crystal  case  functional  remark  result
Ge(100)-(2×1), with one H on each dimer atom  etch step (*Ge)2(*GeH)Ge• + ClF3(g) → (*Ge)2(*GeH)GeF + ClF2(g) (the dangling bond taking F from ClF3), 1.28 nm² cell  r2SCAN+rVV10  a structure isn't fully relaxed  change in the cell's outward dipole (after the step, with any gaseous product gone, from the surface before the step) -0.20 e Å
(101) face of α-cristobalite (SiO2) bearing 4.9 single silanols (≡Si–OH) per square nanometre  reaction O-TaCl3(OH)* + H2O → O-TaCl2(OH)2* + HCl (co-reactant's ligand exchange; following O-H* + TaCl5 → O-TaCl4* + HCl and then O-TaCl4* + H2O → O-TaCl3(OH)* + HCl; the grafted Ta is bonded to one O and one OH of the surface), 1.63 nm² cell  r2SCAN+rVV10  -  change in the cell's outward dipole (after the step, with any gaseous product gone, from the surface before the step) 0.08 e Å
Si0.5Ge0.5(100)-(2×1), with one Cl on each dimer atom  etch step (*Si)GeCl3 + *Ge-Cl → *Si + *Ge + GeCl4(g) (GeCl4 leaving, with a neighbour's Cl; once the site has reacted with 2 Cl2), at the Ge that starts bonded to Cl at 2.18, Cl at 2.18, Cl at 2.19, Cl at 2.78 and Si at 2.53 Å, whose 2.53 Å bond breaks, 1.22 nm² cell  r2SCAN+rVV10  includes the strain of a crowded layer; one random arrangement of the alloy; the saddle covers only a later part of the step  change in the cell's outward dipole (at the transition state, from the surface before the step) 0.01 e Å; Hirshfeld charge of the reacting Si atom (at the transition state) 0.01 e; Hirshfeld charge of the reacting Cl atom (at the transition state) -0.09 e